At the DFT (PBEsol) level, Cl substituting for Si at the coincidence interface of tetragonal MoSi2(110) with Ti(0001) (one solute atom per 0.71 nm², matched at 4:9 surface cells, rotated by 0.1°, Ti strained by 2.8% and 2.5%) (remark: the same calculation in r2SCAN missed its lab check; an idealized interface, with no sites tried inside the Ti; a lower structure may exist; a lower, rearranged form isn't counted; the conductor would break within itself first) shows a Rice-Wang change in work of separation per solute atom, solute on the Ti fracture surface (negative if embrittling) of -3.82 eV. At the RPBE level, C-doped Σ7 (321)[-111] symmetric tilt grain boundary in fcc Ir (one solute atom per 0.83 nm²) (remark: only its sign in r2SCAN was checked against measurements) shows a free-surface minus interface segregation energy per solute atom (Rice-Wang, negative = embrittling), with the most stable site on either fracture surface of -1.06 eV. According to RPBE, Si on the Cu site at the (112)[1-10] symmetric tilt grain boundary in θ-CuAl2 (one solute atom per 0.83 nm²) (remark: not checked against measurements; the fracture surfaces are metastable) has a free-surface minus interface segregation energy per solute atom (Rice-Wang, negative = embrittling), with the solute at its as-cleaved surface site of -0.38 eV. According to RPBE, C interstitial at the Σ3 (111)[1-10] symmetric tilt grain boundary in CsCl-type RhAl (one solute atom per 0.61 nm²) (remark: not checked against measurements; the fracture surfaces are metastable) has a free-surface minus interface segregation energy per solute atom (Rice-Wang, negative = embrittling), with the most stable site on either fracture surface of -1.10 eV. At the DFT (r2SCAN) level, Cl in place of Si at the MoSi2(110) (tetragonal) / TiN(111) (Ti-terminated) coincidence interface (one solute atom per 0.71 nm², matched at 4:9 surface cells, rotated by 0.1°, TiN strained by 0.9% and 0.6%) (remark: this method missed its lab check; an idealized interface, with no sites tried inside the TiN; the conductor would break within itself first) shows a solute-induced change in the work of separation per solute atom in the Rice-Wang model, solute on the MoSi2 side after fracture (negative = embrittling) of -3.38 eV and a W_sep(segregated) − W_sep(clean) per unit area, solute on the MoSi2 fracture surface of -0.76 J/m^2. According to rev-vdW-DF2, S at the coincidence interface of Cu(111) with two sheets of graphene (one solute atom per 0.66 nm², matched at 12:13 surface cells, rotated by 16.1°, graphene strained by -1.5% and -1.5%) (remark: the same calculation in r2SCAN missed its lab check; an idealized interface, with no sites tried inside the graphene) has a strengthening/embrittling energy per solute atom in the Rice-Wang model (solute on the cleaved graphene face, embrittling when negative) of 3.22 eV. At the DFT (PBEsol) level, Cu at the Σ13 (31-40) symmetric tilt grain boundary about [0001] in hcp Ru (one solute atom per 0.83 nm²) (remark: only its sign in r2SCAN was checked against measurements) shows a free-surface minus interface segregation energy per solute atom (Rice-Wang, negative = embrittling), with the solute at its as-cleaved surface site of -0.62 eV. According to DFT (r2SCAN), Sn at the coincidence interface of Al(111) with Al2-terminated α-Al2O3(0001) (one solute atom per 0.83 nm², matched at 3:1 surface cells, rotated by 30°, Al2O3 strained by 2.8% and 2.8%) (remark: this method missed its lab check; an idealized interface, with no sites tried inside the Al2O3; the interface's composition is only metastable; the fracture surfaces are metastable; the host has moments that may be an artifact; the conductor would break within itself first) has a Rice-Wang change in work of separation per solute atom, solute on the Al fracture surface (negative if embrittling) of -0.75 eV and a Δ(2γ_int), solute on the Al fracture surface of -0.14 J/m^2. At the RPBE level, O_i at the CoSi2(111)/Ru(0001) CSL interface (Si-terminated CoSi2) (one solute atom per 0.86 nm², matched at 7:13 surface cells, rotated by 5.2°, Ru strained by 2% and 2%) (remark: the same calculation in r2SCAN missed its lab check; an idealized interface, with no sites tried inside the Ru; the conductor would break within itself first) shows a solute-induced change in the work of separation per solute atom in the Rice-Wang model, solute on the CoSi2 side after fracture (negative = embrittling) of -0.87 eV. At the RPBE level, Ni-site Zr at the [1-10] symmetric tilt Σ3 (111) grain boundary in CsCl-type NiAl (one solute atom per 0.57 nm²) (remark: not checked against measurements) shows a free-surface minus interface segregation energy per solute atom (Rice-Wang, negative = embrittling), with the most stable site on either fracture surface of -0.94 eV. According to RPBE, chlorine at the coincidence-lattice interface of rhodium (111) with the (0001) face of β-phase Si3N4 (one solute atom per 1.56 nm², matched at 25:3 surface cells, rotated by 30°, Si3N4 strained by 2% and 2%) (remark: the same calculation in r2SCAN missed its lab check; an idealized interface, with no sites tried inside the Si3N4) has a Rice-Wang change in work of separation per solute atom, solute on the Rh fracture surface (negative if embrittling) of -2.64 eV. At the DFT (PBEsol) level, chlorine at the coincidence-lattice interface of copper (111) with the (0001) face of β-phase Si3N4 (one solute atom per 0.50 nm², matched at 9:1 surface cells, rotated by 0°, Si3N4 strained by -0.3% and -0.3%) (remark: the same calculation in r2SCAN missed its lab check; an idealized interface, with no sites tried inside the Si3N4; the conductor would break within itself first; the fracture surfaces are metastable; includes a transfer of charge that parted faces wouldn't have) shows a solute-induced change in the work of separation per solute atom in the Rice-Wang model, solute on the Si3N4 side after fracture (negative = embrittling) of -2.03 eV. At the DFT (r2SCAN) level, Cl substituting for Al at the Σ9 (221)[1-10] symmetric tilt grain boundary in CsCl-type RuAl (one solute atom per 0.80 nm²) (remark: not checked against measurements) shows a free-surface minus interface segregation energy per solute atom (Rice-Wang, negative = embrittling), with the most stable site on either fracture surface of -3.94 eV, a W_sep(segregated) − W_sep(clean), solute at the lowest-energy site on either fracture surface of -0.79 J/m^2 and a free surface segregation energy E_seg (bulk RuAl substitutional reference, solute in its lowest-energy site on either fracture surface, exothermic negative) of -5.13 eV. At the RPBE level, interstitial oxygen at the Σ = 11 (113)[1-10] symmetrical tilt grain boundary in fluorite-type NiSi2 (one solute atom per 0.72 nm²) (remark: not checked against measurements) shows a free-surface minus interface segregation energy per solute atom (Rice-Wang, negative = embrittling), with the solute at its as-cleaved surface site of -0.59 eV. At the DFT (PBEsol) level, C segregated to the coincidence interface between Rh(111) and TiN(001) (one solute atom per 1.00 nm², matched at 16:11 surface cells, rotated by 4.3°, TiN strained by 2.4% and -0.8%) (remark: the same calculation in r2SCAN missed its lab check; an idealized interface, with no sites tried inside the TiN) shows a solute-induced change in the work of separation per solute atom in the Rice-Wang model, solute on the TiN side after fracture (negative = embrittling) of 2.18 eV. At the RPBE level, Mn at the Σ3 (111)[1-10] symmetric tilt grain boundary in fcc Cu (one solute atom per 0.66 nm²) (remark: only its sign in r2SCAN was checked against measurements) shows a free-surface minus interface segregation energy per solute atom (Rice-Wang, negative = embrittling), with the most stable site on either fracture surface of 0.04 eV.